rutile SnO2 (P42/mnm), vacancy of Sn, charge -3, spin 1/2, about C1 symmetry, nucleus: Sn with 6 O at 2.01 to 2.08 Å, 2.06 Å from the atom with the most spin / r2SCAN on HSE06 geometries (remark: the isotropic part lacks core polarization) / isotropic ¹¹⁹Sn hyperfine coupling a: 259 MHz / axial ¹¹⁹Sn hyperfine coupling b (A∥ = a + 2b): 5.45 MHz
wurtzite ZnO with Sr on 33.3% of the cation sites, stress-free, one quasi-random Zn32Sr16O48 cell / DFT (LDA) (remark: not checked against measurements; linear only in small fields; linear only in small strains) / electromechanical coupling kt²: 11.0 %
the gas-phase dissociation IrCp(CO)(SMe2)⁺ → IrCp(SMe2)⁺ + CO / ωB97M-V//ωB97X-D3(BJ) (remark: not checked against measurements; far from the other functionals) / dissociation energy at 0 K: 2.36 eV
Se-doped GaAs (F-43m, 6.9×10²⁰ cm⁻³, 3.12% of As sites substituted), periodic dopants in charge state q = 0, undoped lattice parameters from r2SCAN, w/o SOC / LAK on r2SCAN geometries (remark: not checked against measurements; the sampled k-points may miss some valleys) / Fermi level above the conduction band edge (undoped host with as many electrons in jellium): 0.592 eV